Sm2(CN2)3 in No. 12; r²SCAN; mean Bader charge (Sm): 2.20 e; mean Bader charge (C): 1.78 e; mean Bader charge (N): -1.62 e
LiYbBi in No. 186; r2SCAN+rVV10; mean Bader charge (Li): 0.85 e; mean Bader charge (Yb): 1.28 e; mean Bader charge (Bi): -2.12 e
Ba2Ge3 in No. 44; r²SCAN; mean Bader charge (Ba): 1.24 e; mean Bader charge (Ge): -0.83 e
Ca3Cr2O7 in No. 139; r2SCAN+U; mean Bader charge (Ca): 1.61 e; mean Bader charge (Cr): 2.08 e; mean Bader charge (O): -1.28 e
GaCr3VSe8 in No. 160; r²SCAN; mean Bader charge (Ga): 1.07 e; mean Bader charge (Cr): 1.25 e; mean Bader charge (V): 1.41 e; mean Bader charge (Se): -0.78 e
C16H12N6O2 in P21/c; r2SCAN+rVV10; mean Bader charge (C): 0.42 e; mean Bader charge (H): 0.09 e; mean Bader charge (O): -0.80 e; mean Bader charge (N): -1.04 e
CrO(PO4) in P-1; r2SCAN+U+rVV10; mean Bader charge (Cr): 2.21 e; mean Bader charge (P): 3.90 e; mean Bader charge (O): -1.22 e
Ag8Zn4Bi in I4/mmm; r²SCAN; mean Bader charge (Ag): -0.13 e; mean Bader charge (Zn): 0.22 e; mean Bader charge (Bi): 0.19 e
CsCl-type ScRu; r²SCAN; mean Bader charge (Sc): 1.48 e; mean Bader charge (Ru): -1.48 e
La7ScAl8O24 in No. 221; r²SCAN; mean Bader charge (La): 2.15 e; mean Bader charge (Sc): 2.14 e; mean Bader charge (Al): 2.60 e; mean Bader charge (O): -1.58 e
Zr2Re in P42/mnm; r²SCAN; mean Bader charge (Zr): 0.87 e; mean Bader charge (Re): -1.75 e
TiMo15 in No. 65; r²SCAN; mean Bader charge (Ti): 1.22 e; mean Bader charge (Mo): -0.08 e
Rb2SrCaF6 in P21/c; r²SCAN; mean Bader charge (Rb): 0.90 e; mean Bader charge (Sr): 1.70 e; mean Bader charge (Ca): 1.67 e; mean Bader charge (F): -0.86 e
SrCa2SnS4 in No. 10; r2SCAN+rVV10; mean Bader charge (Sr): 1.51 e; mean Bader charge (Ca): 1.52 e; mean Bader charge (Sn): 1.06 e; mean Bader charge (S): -1.40 e
K3NaTh2Se6 in No. 12; r2SCAN+rVV10; mean Bader charge (K): 0.80 e; mean Bader charge (Na): 0.86 e; mean Bader charge (Th): 2.24 e; mean Bader charge (Se): -1.29 e
Ag2CdP2S6 in No. 15; r2SCAN+rVV10; mean Bader charge (Ag): 0.42 e; mean Bader charge (Cd): 1.02 e; mean Bader charge (P): 1.26 e; mean Bader charge (S): -0.73 e
Ag2CuTeSe4 in No. 82; r2SCAN+rVV10; mean Bader charge (Ag): 0.33 e; mean Bader charge (Cu): 0.46 e; mean Bader charge (Te): 0.77 e; mean Bader charge (Se): -0.47 e
CmP3O9 in No. 20; r²SCAN; mean Bader charge (Cm): 2.35 e; mean Bader charge (P): 3.89 e; mean Bader charge (O): -1.56 e
MgNiRhGa in No. 216; r²SCAN; mean Bader charge (Mg): 1.60 e; mean Bader charge (Ni): -0.54 e; mean Bader charge (Rh): -1.29 e; mean Bader charge (Ga): 0.23 e
Y2Pt4ZnAl3 in No. 115; r²SCAN; mean Bader charge (Y): 1.83 e; mean Bader charge (Pt): -2.37 e; mean Bader charge (Zn): 0.23 e; mean Bader charge (Al): 1.86 e
CaPd5Au2 in No. 139; r²SCAN; mean Bader charge (Ca): 1.34 e; mean Bader charge (Pd): -0.13 e; mean Bader charge (Au): -0.35 e
ordered Ba0.5Sr0.5Au in No. 123; r²SCAN; mean Bader charge (Ba): 1.21 e; mean Bader charge (Sr): 1.37 e; mean Bader charge (Au): -1.29 e
SrPd4In2 in I4/mcm; r²SCAN; mean Bader charge (Sr): 1.41 e; mean Bader charge (Pd): -0.60 e; mean Bader charge (In): 0.51 e
Ta3NiB3 in No. 63; r²SCAN; mean Bader charge (Ta): 1.26 e; mean Bader charge (Ni): -0.49 e; mean Bader charge (B): -1.09 e
BaAg4Te3 in No. 123; r2SCAN+rVV10; mean Bader charge (Ag): 0.17 e; mean Bader charge (Ba): 1.40 e; mean Bader charge (Te): -0.70 e
AgVP2Se6 in No. 1; r2SCAN+rVV10; mean Bader charge (Ag): 0.37 e; mean Bader charge (V): 1.37 e; mean Bader charge (P): 0.39 e; mean Bader charge (Se): -0.42 e
KNaSmTaO5 in P4/nmm; r²SCAN; mean Bader charge (K): 0.85 e; mean Bader charge (Na): 0.87 e; mean Bader charge (Sm): 2.24 e; mean Bader charge (Ta): 2.83 e; mean Bader charge (O): -1.36 e
Rb4CaU3O12 in No. 229; r²SCAN; mean Bader charge (Rb): 0.85 e; mean Bader charge (Ca): 1.64 e; mean Bader charge (U): 2.98 e; mean Bader charge (O): -1.16 e
SrMg2Au4Zn in No. 166; r²SCAN; mean Bader charge (Sr): 1.44 e; mean Bader charge (Mg): 1.59 e; mean Bader charge (Au): -1.28 e; mean Bader charge (Zn): 0.51 e
Tl6CdI2Br6 in No. 225; r2SCAN+rVV10; mean Bader charge (Tl): 0.65 e; mean Bader charge (Cd): 1.10 e; mean Bader charge (I): -0.54 e; mean Bader charge (Br): -0.65 e
CsCl-type NpAs in Pm-3m; r²SCAN; mean Bader charge (Np): 1.32 e; mean Bader charge (As): -1.32 e
TiPtP in P-62m; r²SCAN; mean Bader charge (Ti): 1.49 e; mean Bader charge (Pt): -0.84 e; mean Bader charge (P): -0.66 e